Calculated properties

The lithium-boron pair (Li_Ga–B_Ga) in wurtzite GaN (P6_3mc) (charge -1, spin 1/2, about C1 symmetry, nucleus: Ga with 4 N at 1.93 to 2.01 Å, 2.01 Å from the atom with the most spin) was studied in PBEsol on HSE06 geometries (remark: the isotropic part lacks core polarization), where its ⁶⁹Ga isotropic hyperfine coupling equals -77.2 MHz and its Ga-69 dipolar hyperfine constant A_dip (A∥ = A_iso + 2A_dip) equals -1.12 MHz.